Computed values

1. alpha-Al2O3 [R-3c], C on Al's site next to C on Al's site, charge +4, Ci symmetry: PBEsol at r2SCAN's lattice length of the 2nd shortest C–O bond at the defect center 1.271 Å, length of the shortest C–O bond at the defect center 1.271 Å